Q: What does RPBE give for AlGeLa$_2$(001) surface [Amm2] (remark: on the first side of (001), next to Al and La)?
A: The RPBE energy of CO$_2$ fragments coadsorbed on neighboring sites is -2.30 eV.

Q: What does r2SCAN give for La$_7$O$_{48}$Rb$_{24}$Sb$_{16}$Y [P-3m1]?
A: The volume per atom is 21.3 Å³/atom.

Q: What does HSE06 give for CsEr2Ag3Te5 [Cmcm] (remark: 4f levels left out)?
A: The calculated minimum direct energy gap is 1.78 eV and the calculated E$_g$^SOC is 1.48 eV.

Task: estimate the r2SCAN result for Na$_2$O$_4$PtZn [P2/m] (remark: no self-trapped carrier was found).
Answer: energy gain upon hole self-trapping 0.00 eV

Task: estimate the a search for surface states (r2SCAN) result for Ga$_6$O$_{13}$Sr$_4$ [Iba2].
Answer: calculated energy depth to which empty surface states extend into the bandgap 0.00 eV, calculated band gap narrowing due to occupied surface states 0.13 eV and calculated energy range of the band gap covered by surface states 0.13 eV

Task: estimate the r2SCAN+rVV10 result for La$_2$O$_7$SrW [P2$_1$/c].
Answer: incompressibility 103 GPa

Task: estimate the HSE06+D3 result for CuGaSnS4 [Imma].
Answer: volume per atom 18.6 Å³/atom

Task: estimate the r2SCAN result for Lu$_3$P$_2$S [P-3m1].
Answer: volumetric mass density 8.35 g/cm^3, formation energy with respect to competing phases 15 meV atom⁻¹, E$_{coh}$ 5.74 eV atom⁻¹ and total density of states (TDOS) at E$_F$ 0.20 per eV per atom